DFT results

compound & symmetry & case & method & remark & result \\
\hline
Mg$_{5}$Se$_{3}$STe & No. 8 & - & GGA-PBEsol & - & hole effective mass m$_{h}$* harmonically averaged over directions 0.669 mₑ; mixing energy relative to Mg$_{5}$Se$_{4}$Te and Mg$_{5}$S$_{4}$Te in the I4/m structure 3.297 meV per atom \\
Li$_{2}$AgAsSe$_{4}$ & No. 121 & - & r²SCAN & - & hole effective mass m$_{h}$* harmonically averaged over directions 1.176 mₑ; G$_{H}$ 11.22 GPa; polycrystalline Young's modulus (Hill) 30.33 GPa; single-crystal elastic constant C11 47.67 GPa; single-crystal elastic constant C12 32.83 GPa; single-crystal elastic constant C13 28.78 GPa \\
Cs$_{2}$PdH$_{4}$ & No. 136 & - & HSE & doubtful & hole effective mass m$_{h}$* harmonically averaged over directions 7.745 mₑ \\
Mo4S2Te3Se3 & Pm & - & HSE & - & hole effective mass m$_{h}$* harmonically averaged over directions 1.031 mₑ \\
Rb$_{4}$KH$_{5}$ & No. 166 & - & r²SCAN & doubtful & hole effective mass m$_{h}$* harmonically averaged over directions 1.024 mₑ \\
CuAlSeTe & No. 9 & - & GGA-PBEsol & - & hole effective mass m$_{h}$* harmonically averaged over directions 0.260 mₑ; G$_{H}$ 27.25 GPa; polycrystalline Young's modulus (Hill) 71.64 GPa; Hill-averaged Poisson ratio 0.315; polycrystalline P-wave velocity 4.426 km/s; aggregate shear-wave velocity V$_{S}$ 2.302 km/s \\
RbLi2AcBi2 & P-3m1 & - & BEEF-vdW & - & hole effective mass m$_{h}$* harmonically averaged over directions 0.195 mₑ \\
Li$_{5}$CuO$_{4}$ & No. 12 & - & GGA-PBEsol & doubtful & hole effective mass m$_{h}$* harmonically averaged over directions 3.173 mₑ \\
Pb$_{2}$SnSTe$_{2}$ & No. 156 & - & r²SCAN & doubtful & hole effective mass m$_{h}$* harmonically averaged over directions 0.182 mₑ \\
MgCd4S3Se2 & R3m & - & r²SCAN & - & hole effective mass m$_{h}$* harmonically averaged over directions 0.398 mₑ \\
Fr2PoCl4Br2 & I4/mmm & - & GGA-PBEsol & - & hole effective mass m$_{h}$* harmonically averaged over directions 1.921 mₑ; G$_{H}$ 5.83 GPa; polycrystalline Young's modulus (Hill) 14.79 GPa; single-crystal elastic constant C11 19.10 GPa; single-crystal elastic constant C12 5.29 GPa \\
Ca2LaInSe2S2 & P2/m & - & HSE & - & hole effective mass m$_{h}$* harmonically averaged over directions 0.451 mₑ; mixing energy relative to Ca$_{2}$LaInSe$_{4}$ and Ca$_{2}$LaInS$_{4}$ in the P2/m structure 7.834 meV per atom \\
KAgHfS$_{3}$ & No. 63 & - & GGA-PBEsol & doubtful & hole effective mass m$_{h}$* harmonically averaged over directions 0.536 mₑ \\
KInP & No. 2 & - & r²SCAN & - & hole effective mass m$_{h}$* harmonically averaged over directions 1.011 mₑ \\
ZrAuGa & No. 216 & - & HSE & - & hole effective mass m$_{h}$* harmonically averaged over directions 0.543 mₑ; G$_{H}$ 58.05 GPa; polycrystalline Young's modulus (Hill) 151.5 GPa; single-crystal elastic constant C11 184.3 GPa; single-crystal elastic constant C12 101.9 GPa; single-crystal elastic constant C44 73.02 GPa \\
Cs$_{2}$YbBr$_{4}$ & No. 139 & - & GGA-PBEsol & - & hole effective mass m$_{h}$* harmonically averaged over directions 2.189 mₑ; G$_{H}$ 7.70 GPa; polycrystalline Young's modulus (Hill) 20.17 GPa; single-crystal elastic constant C11 42.97 GPa; single-crystal elastic constant C12 4.75 GPa; single-crystal elastic constant C13 7.70 GPa \\
Rb$_{2}$LiCrI$_{6}$ & No. 164 & - & r²SCAN & - & hole effective mass m$_{h}$* harmonically averaged over directions 0.969 mₑ; largest single-site spin moment (m$_{max}$) 3.192 μ_B \\
HfPt$_{2}$S$_{6}$ & No. 148 & free-standing 2D crystal, 2 monolayers & rVV10 & - & hole effective mass m$_{h}$* harmonically averaged over directions 1.079 mₑ \\
W$_{2}$Se$_{3}$Te & No. 10 & free-standing 2D crystal, 1-layer & TASK & - & hole effective mass m$_{h}$* harmonically averaged over directions 0.416 mₑ \\
Fr$_{3}$FeF$_{6}$ & No. 225 & - & r²SCAN+rVV10 & - & hole effective mass m$_{h}$* harmonically averaged over directions 1.541 mₑ; largest single-site spin moment (m$_{max}$) 4.168 μ_B \\
Ca2SnTe3 & P-3m1 & - & GGA-PBEsol & - & hole effective mass m$_{h}$* harmonically averaged over directions 0.308 mₑ; G$_{H}$ 24.81 GPa; polycrystalline Young's modulus (Hill) 62.20 GPa; single-crystal elastic constant C11 71.86 GPa; single-crystal elastic constant C12 21.04 GPa \\
Zn4Hf3SnO12 & P-1 & - & r²SCAN & doubtful & hole effective mass m$_{h}$* harmonically averaged over directions 1.089 mₑ \\
AgBi$_{2}$O$_{3}$F & No. 11 & - & r²SCAN+D4 & - & hole effective mass m$_{h}$* harmonically averaged over directions 1.064 mₑ \\
CaBiBS$_{4}$ & No. 12 & free-standing 2D crystal, 2 monolayers & r²SCAN+D3(BJ) & - & hole effective mass m$_{h}$* harmonically averaged over directions 0.577 mₑ \\
K$_{3}$ScH$_{2}$F$_{4}$ & No. 12 & - & GGA-PBEsol & doubtful & hole effective mass m$_{h}$* harmonically averaged over directions 1.896 mₑ \\
SrMg$_{5}$Te$_{5}$Se & No. 8 & - & r²SCAN & - & hole effective mass m$_{h}$* harmonically averaged over directions 0.382 mₑ; mixing energy relative to SrMg$_{5}$Te$_{6}$ and SrMg$_{5}$Se$_{6}$ in the C2/m structure 14.49 meV per atom \\
As2OS2 & P1 & sheet, 1 layer & rVV10 & - & hole effective mass m$_{h}$* harmonically averaged over directions 1.428 mₑ \\
Ir$_{2}$BiAsS$_{2}$ & No. 4 & - & GGA-PBEsol & - & hole effective mass m$_{h}$* harmonically averaged over directions 0.430 mₑ; G$_{H}$ 92.13 GPa; polycrystalline Young's modulus (Hill) 232.3 GPa; highest Gamma-point phonon wavenumber of the calculated cell 384.3 cm⁻¹; mixing energy relative to IrBiS and IrAsS in the P213 structure 64.06 meV per atom; Hill-averaged Poisson ratio 0.261 \\
Ca2PbBr6 & C2/m & sheet, 2 layers & rVV10 & - & hole effective mass m$_{h}$* harmonically averaged over directions 2.517 mₑ \\
PtTeSeS$_{3}$ & No. 2 & - & r²SCAN+rVV10 & doubtful: the gap is so narrow that the bands may be inverted & hole effective mass m$_{h}$* harmonically averaged over directions 0.679 mₑ \\
TaO$_{2}$I & No. 63 & - & TASK & - & hole effective mass m$_{h}$* harmonically averaged over directions 0.873 mₑ \\
NaIrS$_{2}$ & No. 164 & - & GGA-PBEsol & - & hole effective mass m$_{h}$* harmonically averaged over directions 0.888 mₑ; G$_{H}$ 40.26 GPa; polycrystalline Young's modulus (Hill) 103.1 GPa; single-crystal elastic constant C11 178.1 GPa; single-crystal elastic constant C12 62.00 GPa \\